Calculated properties

bare Ir(111), reaction Ru(tmm)(CO)3 → C7H5O3Ru* + H* (by C-H scission; Ru(tmm)(CO)3 = tricarbonyl(trimethylenemethane)ruthenium) at a full inhibitor layer of (dimethylamino)trimethylsilane (bound by SiMe3(NMe2) → SiC5H14N* + ½ H2; 1.9 per nm²), 1.59 nm² cell by optB88-vdW//r2SCAN+rVV10 (remark: not checked against measurements; the inhibitors move aside, over an unknown barrier) => ΔE_rxn (separated reactants → adsorbed products) -0.54 eV
non-crystalline HfO2 with 6.7 surface OH groups per square nanometer, reaction CoCp2 → Co(C5H5)* + C5H5* (CoCp2 = bis(cyclopentadienyl)cobalt), 1.19 nm² supercell by optB88-vdW//r2SCAN+rVV10 (remark: not checked against measurements; a structure isn't fully relaxed; its electronic state is in doubt; one patch of a glass that a learned potential made) => ΔE_rxn (separated reactants → adsorbed products) 0.65 eV
bare Cu(110), reaction Hf(NMe2)4 → Hf(NMe2)3* + NMe2* (Hf(NMe2)4 = tetrakis(dimethylamido)hafnium) at a full inhibitor layer of aniline (bound by aniline → C6H6N* + ½ H2; 3.7 per nm²), 1.08 nm² cell by r2SCAN+rVV10 (remark: not checked against measurements) => ΔE_rxn (separated reactants → adsorbed products) 0.45 eV
Si(110) at 1 ML H coverage (one H on every top-layer Si), reaction Si-H* + Si3H8 → Si-SiH3* + SiH3(SiH3), 1.25 nm² supercell by HSE06-D3(BJ)//r2SCAN+rVV10 (remark: not checked against measurements) => ΔE_rxn (separated reactants → adsorbed products) -0.52 eV, reaction energy between isolated reactants and isolated products -0.24 eV, desorption energy of the gaseous by-product 0.28 eV